Computed values

At the PBEsol level, a slab model of the (001) surface of AuBi (about 12 Å thick, with Cu for the outermost Au) shows a near-Fermi-level density of states (DOS, window half-width ≈ 0.2 eV) of 0.405 states/eV per atom.
At the HSE06 level, a Ge dopant on a P site (Ge_P) (site 3 of 3) in In₂Al₄P₃As₃ (P3m1, No. 156) (1 in 12) shows a calculated widest DOS gap near the Fermi level EF of 1.742 eV and a calculated energy gap between occupied and unoccupied states of 0.000 eV.
At the r²SCAN level, a (100) film of SrCuO2 (about 9 Å thick, with Co for the outermost Cu) shows a magnetic moment of 0.27 μB/atom.
At the r2SCAN+D3(BJ) level, Br substituting for O in O1-NiO2 (P-3m1) (8.33% Br) shows a total magnetic moment per cell of 1 μ_B and a maximum site-projected spin moment of 0.309 μ_B.
According to MACE-MPA-0 (machine-learned potential), Y₂ScTe₂ (P4/mbm, No. 127) has a stiffness matrix element C44 of 47.15 GPa, a ν_VRH of 0.282, a longitudinal wave speed cL in a polycrystal of 4.304 km s⁻¹, a S-wave velocity of the polycrystalline material of 2.373 km s⁻¹ and a Debye temperature (elastic) of 264.0 K.
At the HSE06+D3(BJ) level, P substituting for Te (site 1 of 2) in SnPtS3Te (Cm) (1 in 4) (remark: doubtful: it includes the strain energy of another functional's geometry) shows a ΔE_sub of 0.92 eV.
According to HISS, a (100)-oriented Cu₃InSe₄ surface (I-42m, No. 121) (5.6 Å film) has an ionization energy of 5.60 eV.
According to r²SCAN, La₄AuZn₂Al (C2/m, No. 12) has a near-Fermi-level density of states (DOS, window half-width ≈ 0.4 eV) of 0.824 states/eV per atom.